Computed values

compound  system  theory  remark  equivalent single-line IR intensity of the bleach (peak-height basis, per cell) [km/mol]
Q³ α-cristobalite SiO2(101) surface (4.9 SiOH nm⁻²)  loss peak (mostly the O-H stretch of hydrogen-bonded OH bonded to Ge; the higher in wavenumber of 2 such) in the infrared difference spectrum (after less before, reacting groups only, field normal to the surface, 20 cm-1 line width) of the step Ge-O-H* + HfCl4 → Ge-O-HfCl3* + HCl (earlier: GeCl4 binds at O-H and loses Cl as HCl, then H2O replaces the grafted group's Cl with OH, releasing HCl (three times)), cell covering 1.6 square nanometres  r2SCAN+rVV10  not checked against measurements; the product may have lower forms  21